Calculations on the neutral Si vacancy in As2Nb5Si (C2/c) (simulation box of 32 atoms) with rev-vdW-DF2 yield a mean density of states in a window of roughly ±0.4 eV centred on E_F of 0.574 states/eV per atom.

With DFT-HSE06, we obtain for a Co atom occupying a Rh lattice site (10-fold site) in Ga6Rh4Y (P-6m2) (1/12 substitution) (remark: doubtful: a missing or small moment may come from starting with too little spin, or none) a mean density of states in a window of roughly ±0.4 eV centred on E_F of 0.299 states/eV per atom.

Calculations on BRh6Sn4 (P6_3/mmc) with DFT-HSE06 yield a mean density of states in a window of roughly ±0.4 eV centred on E_F of 0.180 states/eV per atom.

Calculations on the neutral Au vacancy in AgAu2Mg4Rh (R-3m) (simulation box of 32 atoms) with TPSS yield a mean density of states in a window of roughly ±0.4 eV centred on E_F of 0.349 states/eV per atom.